First-principles data

pseudomorphic Ti on Ta(110), 2 monolayers | r2SCAN+rVV10 | vacuum level relative to the Fermi level: 4.12 eV | nearest-neighbor distance from the first layer to substrate Ta: 2.86 Å | abs(μ_spin) per atom (Hirshfeld, top layer): 1.31 μ_B | top-layer d-band centroid relative to the Fermi energy: 1.34 eV
glassy InGaZnO4, Zn atom (bonded to 5 O; 3.08 Å from the defect) at an O vacancy holding one H (charge +1; as H on metal; the missing O was bonded to 1 In, 1 Ga and 2 Zn; nearest metals Ga at 2.0 Å, Zn at 2.2 Å, Zn at 2.4 Å, In at 3.0 Å and Ga at 3.1 Å) | HSE06 on r2SCAN geometries (remark: such values missed their lab check; a learned potential made the glass; the sign means little, as η is near 1) | QCC C_Q for Zn-67: -14.8 MHz
(100) silicon with a 2×1 dimer reconstruction and every dimer atom singly Cl-terminated, etch step (*Si)2(*SiCl)SiCl + HCl(g) → (*Si)(*SiCl)SiCl2 + *SiH (HCl breaking the Si-Si back bond; biaxially strained by +2%), 1.23 nm² supercell | rev-vdW-DF2//r2SCAN+rVV10 (remark: not checked against measurements) | reactant adsorption energy (negative if bound): -0.15 eV | energy of the product state with respect to the non-interacting reactants: 0.01 eV
gas-phase dissociation SiMe2Cl → SiMe2 + Cl | CCSD(T)//ωB97X-D3(BJ) (remark: not checked against measurements) | ΔE_diss(0 K): 3.72 eV
amorphous multicomponent oxide with In, Ga and Zn cations in a mole ratio of 10:1:1, O atom (bonded to 4 In at 2.15 to 2.29 Å), quenched, defect-free, sample ID 1 | r2SCAN with semicore states (remark: such values missed their lab check; a learned potential made the glass) | nuclear quadrupole coupling constant C_Q of ¹⁷O: 1.17 MHz
isolated As⁰–Bi⁰ atom pair, lowest-energy state found, separate α and β spatial orbitals | scalar-relativistic r2SCAN (remark: spin-contaminated, so the true ground state's may differ) | number of excess majority-spin electrons at a distance of 0.5 Å: 2
sphalerite-type GaN with Ge occupying 12.5% of the cation sublattice and compensating vacancies occupying 4.17% of it, zero external stress, random alloy modelled by one Ga40Ge6N48 SQS | HSE06 on r2SCAN+rVV10 geometries (remark: not checked against measurements) | E_VBM − E_VBM(wurtzite), aligned at the anions: -0.16 eV | CBO with respect to the wurtzite phase (anion-aligned, positive if higher than in wurtzite): -0.13 eV
anatase-type TiO2, orthorhombic Imma film, (100) orientation, biaxial strain of +3% | r2SCAN+rVV10 (remark: not checked against measurements) | average bond length at the Ti sites: 1.956 Å | shortest Ti bond length: 1.905 Å | effective number of neighbours coordinating titanium: 5.8 | maximum titanium offset with respect to its site in the ideal structure: 0.06 Å | maximum oxygen offset with respect to its site in the ideal structure: 0.04 Å
bare amorphous HfO2 surface, HfCl4 adsorbed on a full inhibitor layer of (dimethylamino)trimethylsilane (bound by SiMe3(NMe2) → SiC3H9* + C2H6N*; 0.8 per nm²), 1.19 nm² surface unit cell | transition-state theory on r2SCAN+rVV10 (remark: not checked against measurements; one patch of a glass that a learned potential made; with estimated vibrations) | Arrhenius activation energy of molecular desorption at 250 °C: 2.96 eV | log10 of the prefactor of molecular desorption in s⁻¹ at 250 °C: 17.1 | base-10 logarithm of the rate constant for desorption of the intact molecule in s⁻¹ at 150 °C: -18.2 | base-10 logarithm of the rate constant for desorption of the intact molecule in s⁻¹ at 250 °C: -11.4 | base-10 logarithm of the rate constant for desorption of the intact molecule in s⁻¹ at 350 °C: -6.9
surface reaction CHCHCHCH(ads) + O(ads) → CHCHCHC(ads) + OH(ads) on Mo(110) | harmonic transition-state theory on rev-vdW-DF2 (remark: this method missed its lab check on barriers) | log10 k_fwd (s⁻¹ per site, unit coverages) at 200 °C: 0.5 | log10 k_fwd (s⁻¹ per site, unit coverages) at 300 °C: 2.7 | log10 k_fwd (s⁻¹ per site, unit coverages) at 400 °C: 4.3 | 300 °C reverse rate constant per site at unit coverages, log10(k/s⁻¹): 9.5
gas-phase reaction SiH3Me + NH3 → SiH3(NH2) + CH4 | transition-state theory on r2SCAN-D4//PBE0-D3(BJ) (remark: not checked against measurements; the barrier from the reactants' complex may be much higher) | base-10 logarithm of the per-molecule reaction rate in s⁻¹ at 200 °C and p(co-reactant) = 100 Pa: -18.3 | base-10 logarithm of the per-molecule reaction rate in s⁻¹ at 300 °C and p(co-reactant) = 100 Pa: -14.5 | base-10 logarithm of the per-molecule reaction rate in s⁻¹ at 400 °C and p(co-reactant) = 100 Pa: -11.9
detachment of CH3NC(CH3)NCH2 from the Ru adatom of Ru(CH3NC(CH3)NCH2)* on Ru(0001), with CH3NC(CH3)NCH2 remaining on the surface | rev-vdW-DF2 (remark: this method missed its lab check) | ETS − EIS, with the adsorbed reactant as initial state: 0.49 eV
single Ni adatom on a freestanding 1T-PtSe2 monolayer | HSE06 hybrid DFT (remark: a hybrid suits the metal reservoir poorly; not checked against measurements) | E_f(q = 0), μ_Ni = μ(fcc Ni): 1.58 eV
Ru_i in amorphous Ir45Ta55, largest interstitial voids as initial sites, relaxed, arithmetic mean over sites | r2SCAN meta-GGA (remark: not checked against measurements; a learned potential made the glass) | formation energy in the Ru-rich limit (bulk Ru reference): -0.02 eV | solution energy at the easiest hop's saddle against bulk Ru: 1.44 eV
GaAs(100)-(2×2), ending in As dimers with one H each, etch step *AsH + HF(g) → F (on 2 Ga) + *AsH-H (HF splitting its H-F bond), surface unit cell of 1.28 nm² | transition-state theory on HSE06-D3(BJ)//r2SCAN+rVV10 (remark: not checked against measurements) | base-10 logarithm of the forward rate per unoccupied site in s⁻¹, from the gas at 1 Torr, 25 °C: -9.0 | base-10 logarithm of the forward rate per unoccupied site in s⁻¹, from the gas at 1 Torr, 250 °C: -4.0 | base-10 logarithm of the forward rate per unoccupied site in s⁻¹, from the gas at 1 Torr, 600 °C: -1.2 | log10 of the rate constant (s⁻¹) from the adsorbed state at 25 °C: -4.4 | log10 of the rate constant (s⁻¹) from the adsorbed state at 250 °C: 2.4 | log10 of the rate constant (s⁻¹) from the adsorbed state at 600 °C: 6.0
CH3C(O)CHCHCHC on the (211) surface of rhodium | rev-vdW-DF2 | Bader net charge Q_ads: -0.69 e | change in work function due to adsorption of one adsorbate per 1.07 nm²: -0.50 eV | highest-frequency harmonic mode of the adsorbate: 3043 cm-1
TiF4(ads) on bare monoclinic-phase ZrO2(-111), molecular adsorption, coverage 0.75 nm⁻² | ωB97M-V//r2SCAN+rVV10 (remark: not checked against measurements) | adsorption energy, defined as E(adsorbate/surface) − E(surface) − E(free adsorbate): -3.01 eV
Ga_In-H complex near the a-HfO2/a-In2O3 interface, in the amorphous In2O3, 3.1 Å away from interface 1 | HSE06 hybrid DFT (remark: one site in one model; one charge is only metastable; the glass itself may hold the carrier; this method missed its lab check) | thermodynamic charge-state transition energy (+3/+2) measured from the valence band top of amorphous In2O3: 2.13 eV
gas-phase dissociative ionization e⁻ + TeHEt → TeH⁺ + C2H5 + 2 e⁻ | PBE0-D3(BJ)//ωB97X-D3(BJ) (remark: not checked against measurements) | Eth (thermochemical, 0 K): 11.16 eV
amorphous SiO2 with 4.1 OH/nm², reaction Ru(PhEt)(Et-chd) → Ru(PhEt)* + Et-chd (Ru(PhEt)(Et-chd) = (1-ethyl-1,4-cyclohexadiene)(ethylbenzene)ruthenium) at a full inhibitor layer of trimethoxy(propyl)silane (bound by Si(nPr)(OMe)3 + H* → SiC5H13O2* + CH4O; 2.8 per nm²), less one molecule per cell,, 1.45 nm² surface unit cell | HSE06-D3(BJ)//r2SCAN+rVV10 (remark: not checked against measurements; one patch of a glass that a learned potential made; the slab has a lower form) | reaction energy from the separated reactants to the separated products: 2.51 eV
intermediate in the aqueous cleavage of the Si-N bond of Si(OH)-NH at a corner of the cage Si4(NH)6, whose other corners bear H (a cluster model of silicon nitride) by OH⁻, 3 further explicit waters, etchant at 1 mol/L, associative path; at this point: adduct | B3LYP-D4/C-PCM | Si–N distance to the leaving group: 1.793 Å
amorphous HfO2 on an amorphous InGaZnO4 substrate, mean line of the regular O atoms inside the amorphous InGaZnO4 in a stack | PBEsol ΔSCF on HSE06 geometries (remark: one small model of the interface) | binding energy (BE) of oxygen 1s electrons referred to the top of the valence band of amorphous InGaZnO4, calibrated using one measured line: 528.93 eV
gas-phase ion-pair dissociation e⁻ + CoH(CO)2 → Co(CO)2⁺ + H⁻ + e⁻ | CCSD(T)//ωB97X-D3(BJ) (remark: not checked against measurements) | Eth (thermochemical, 0 K): 8.42 eV
Mn at the coincidence interface of Ir(111) with O-terminated α-quartz SiO2(0001), one solute atom per 0.83 nm², matched at 13:4 surface cells, rotated by 13.9°, SiO2 strained by -0.4% and -0.4% | RPBE (remark: not checked against measurements; an idealized interface, with no sites tried inside the SiO2; the partner has distorted; a lower, rearranged form isn't counted) | min E_seg vs. substitutional solute in bulk Ir (E_seg < 0: segregation favored): -1.01 eV